compound & system & method & remark & impurity segregation energy at its preferred segregation site, relative to its preferred site in bulk molybdenum (negative if bound) [eV] \\
\hline
H in bcc Mo (at the Σ13 (431)[-111] STGB) & 0.99 solute atoms per nm² & GGA-PBEsol & the same calculation in r2SCAN missed its lab check & -0.82 \\